At the PBE level, ordered Mg₀.₅Zn₀.₅O (space group No. 160) (under biaxial strain of +3% in the (0001) plane, other dimensions fixed) shows a lowest ω_opt(Γ) (< 0 if imaginary) of 127.0 1/cm and an average ε_∞ of 3.967.
At the MACE-MPA-0+D3(BJ) (machine-learned potential) level, CaO₆Sn₂Sr (space group No. 225) shows a lowest ω_opt(Γ) (< 0 if imaginary) of -221.8 1/cm.
At the rVV10 level, SSeZr (space group No. 156) shows a lowest ω_opt(Γ) (< 0 if imaginary) of 105.8 1/cm.
At the PBEsol level, a nanosheet of GeSe (in-plane strain: -2%, biaxial) shows a lowest ω_opt(Γ) (< 0 if imaginary) of 70.37 1/cm.
At the MACE-MPA-0 (machine-learned potential) level, AsMn₂PPb₂ (space group No. 25) (remark: doubtful: it relaxed to a cell whose proportions differ from the given one's by over 8%) shows a lowest ω_opt(Γ) (< 0 if imaginary) of 30.95 1/cm.
According to PBE, wurtzite InN (space group P63mc) has a lowest ω_opt(Γ) (< 0 if imaginary) of 84.21 1/cm.
At the PBEsol level, Ga3AlP4 (space group P3m1) (+1% uniaxial strain along [0001]) shows a lowest ω_opt(Γ) (< 0 if imaginary) of 62.99 1/cm, an average ε_∞ of 9.950 and a long-wavelength refractive index n_∞ averaged over polarisation directions of 3.154.
According to PBE, Au3VSe3S (space group R3m) has a lowest ω_opt(Γ) (< 0 if imaginary) of 28.76 1/cm.
According to SevenNet-l3i5 (machine-learned potential), Al₄AsP₂Sb (space group No. 25) (uniaxial strain ∥ [010]: -1%) has a lowest ω_opt(Γ) (< 0 if imaginary) of 74.99 1/cm.
According to PET-OMat-S (machine-learned potential), a nanosheet of S₂Ta (in-plane strain: +1.5%, biaxial) has a lowest ω_opt(Γ) (< 0 if imaginary) of 191.3 1/cm.
According to PET-OMat-S (machine-learned potential), S₁₀Ta₃V (space group No. 99) has a lowest ω_opt(Γ) (< 0 if imaginary) of -115.8 1/cm.
At the LDA level, BInNP (space group No. 187) shows a lowest ω_opt(Γ) (< 0 if imaginary) of -104.4 1/cm.
At the PET-OMat-S (machine-learned potential) level, a nanosheet of BrNZn₂ shows a lowest ω_opt(Γ) (< 0 if imaginary) of 68.57 1/cm.
According to PBEsol, Pb₂Se₃Sn (space group No. 71) has a lowest ω_opt(Γ) (< 0 if imaginary) of 11.51 1/cm.
At the MACE-MPA-0 (machine-learned potential) level, Hf₂O₈ScTa (space group No. 82) shows a lowest ω_opt(Γ) (< 0 if imaginary) of 63.98 1/cm.
At the non-SCC DFTB (tight binding) level, O₂Si (space group No. 180) (uniaxial strain ∥ [0001]: -0.5%) shows a lowest ω_opt(Γ) (< 0 if imaginary) of -55.34 1/cm.
According to r2SCAN, a nanosheet of ordered In₀.₅Ga₀.₅Se (in-plane strain: +1.5%, biaxial) has a lowest ω_opt(Γ) (< 0 if imaginary) of 46.17 1/cm.
At the PBEsol level, C₅Si₄Zr (space group No. 82) shows a lowest ω_opt(Γ) (< 0 if imaginary) of 226.4 1/cm, an average ε_∞ of 10.38 and a long-wavelength refractive index n_∞ averaged over polarisation directions of 3.222.
According to MACE-MPA-0 (machine-learned potential), GeO₆SiZr (space group No. 3) has a lowest ω_opt(Γ) (< 0 if imaginary) of -85.33 1/cm.
At the PET-OMAD-S (machine-learned potential) level, C₃Si₂Sn (space group No. 36) shows a lowest ω_opt(Γ) (< 0 if imaginary) of 133.0 1/cm.
At the PET-OMAD-S (machine-learned potential) level, ordered Ag₃Zn₀.₅Mg₀.₅ (space group No. 123) shows a lowest ω_opt(Γ) (< 0 if imaginary) of 77.34 1/cm.
According to rigid-ion Morse (force field), GeO₈SiSn₂ (space group No. 35) (under biaxial strain of +3% in the (010) plane, other dimensions fixed) has a lowest ω_opt(Γ) (< 0 if imaginary) of -73.37 1/cm.
According to PET-OMat-S (machine-learned potential), ordered Si₀.₅Ge₀.₅ (space group No. 25) has a lowest ω_opt(Γ) (< 0 if imaginary) of 96.79 1/cm.
According to vdW-DF-C09, tetragonal TlSe (space group I4/mcm) has a lowest ω_opt(Γ) (< 0 if imaginary) of 30.14 1/cm.